{"compound": "Ga6P5Sb", "space_group": "Cm", "system": "(010) surface, 17.6 Å film", "method": "HSE06 hybrid DFT", "calculated smallest direct gap [eV]": 1.351}
{"compound": "HfRhSi", "space_group": "No. 62", "system": "(001) face, 11.1 Å film", "method": "r2SCAN meta-GGA", "surface energy [J/m²]": 2.61}